First-principles data

a free-standing (001) film of 4 cation layers cut from non-polar orthorhombic (Pbcn) HfO2, indexed on a 4.9 × 5.7 × 5.2 Å cell, bare by r2SCAN+rVV10 (remark: not checked against measurements) => mean d(M–O_2c) at the surface 1.96 Å, average net atomic charge (Bader) of surface oxygen with 2 cation neighbors -1.26 e, mean d(M–O_3c) at the surface 2.13 Å, average net atomic charge (Bader) of surface oxygen with 3 cation neighbors -1.36 e
isolated slab with 3 metal-atom layers built from bulk P21/c Hf0.5Zr0.5O2 in the (-111) orientation, Hf and Zr in alternate planes, in-plane lattice relaxed, with areas as cut, bare by r2SCAN+rVV10 (remark: not checked against measurements) => mean d(M–O_2c) at the surface 1.97 Å, average net atomic charge (Bader) of surface oxygen with 2 cation neighbors -1.20 e, mean d(M–O_3c) at the surface 2.12 Å, average net atomic charge (Bader) of surface oxygen with 3 cation neighbors -1.33 e, mean d(M–O_4c) at the surface 2.18 Å, average net atomic charge (Bader) of surface oxygen with 4 cation neighbors -1.36 e
a free-standing (001) film of 2 cation layers cut from polar orthorhombic (Pca21) ZrO2, polar axis c, bare, faces named by its polarization as cut by r2SCAN+rVV10 (remark: not checked against measurements; the film left that phase as it relaxed, and what it became depends on the search) => mean bond length of oxygen with 2 cation neighbours on the negatively polarised face 2.02 Å, average Bader charge of O bonded to 2 cations at the negative polar face -1.28 e, mean bond length of oxygen with 3 cation neighbours on the negatively polarised face 2.09 Å, average Bader charge of O bonded to 3 cations at the negative polar face -1.32 e